[PBEsol] SrAs2Se2S2 (P1): shear modulus (Hill average) = 7.68 GPa, Young's modulus (Hill average) = 20.56 GPa, highest zone-centre vibration of the computed cell = 367.4 cm⁻¹, energy of mixing from SrAs2S4 and SrAs2Se4 in the P1 structure = -3.709 meV/atom, Poisson's ratio (Hill average) = 0.339, longitudinal speed of sound in a polycrystal = 2.774 km/s
[PET-OMat-S (machine-learned potential)] MoCo3Al2 (P4/mmm): shear modulus (Hill average) = 116.5 GPa, Young's modulus (Hill average) = 292.0 GPa, elastic constant C11 = 339.6 GPa, elastic constant C12 = 110.3 GPa, elastic constant C13 = 150.4 GPa, elastic constant C33 = 278.4 GPa
[SevenNet-0+D3(BJ) (machine-learned potential)] CsRbLi2SiO4 (P-1): shear modulus (Hill average) = 24.45 GPa, Young's modulus (Hill average) = 62.82 GPa, highest zone-centre vibration of the computed cell = 934.4 cm⁻¹, energy of mixing from Rb2Li2SiO4 and Cs2Li2SiO4 in the P-1 structure = -4.128 meV/atom, Poisson's ratio (Hill average) = 0.285, longitudinal speed of sound in a polycrystal = 4.502 km/s
[PET-OMat-S (machine-learned potential)] Zr4RhGa (I422): shear modulus (Hill average) = 27.67 GPa, Young's modulus (Hill average) = 76.60 GPa, elastic constant C11 = 148.3 GPa, elastic constant C12 = 102.0 GPa, elastic constant C13 = 83.54 GPa, elastic constant C33 = 157.3 GPa
[PET-OMat-S (machine-learned potential)] Ca2H3Cl (P-3m1): shear modulus (Hill average) = 20.48 GPa, Young's modulus (Hill average) = 53.06 GPa, Poisson's ratio (Hill average) = 0.296, longitudinal speed of sound in a polycrystal = 5.530 km/s, transverse speed of sound in a polycrystal = 2.979 km/s, elastic Debye temperature = 408.6 K
[EAM (force field)] WCo5Pt6 (Cmmm): shear modulus (Hill average) = 66.52 GPa, Young's modulus (Hill average) = 182.7 GPa, Poisson's ratio (Hill average) = 0.373, longitudinal speed of sound in a polycrystal = 4.404 km/s, transverse speed of sound in a polycrystal = 1.981 km/s, elastic Debye temperature = 279.6 K
[PET-OMat-S (machine-learned potential)] Ti3Ru (Fm-3m): shear modulus (Hill average) = 26.50 GPa, Young's modulus (Hill average) = 74.55 GPa, elastic constant C11 = 172.5 GPa, elastic constant C12 = 113.6 GPa, elastic constant C44 = 24.68 GPa, Poisson's ratio (Hill average) = 0.407
[PET-OMAD-S (machine-learned potential)] Cd2Mg3HgZn2S8 (C2): shear modulus (Hill average) = 19.92 GPa, Young's modulus (Hill average) = 53.95 GPa, highest zone-centre vibration of the computed cell = 358.0 cm⁻¹, energy of mixing from CdHg2ZnS4 and CdMg2ZnS4 in the C2 structure = -0.214 meV/atom, Poisson's ratio (Hill average) = 0.354, longitudinal speed of sound in a polycrystal = 4.646 km/s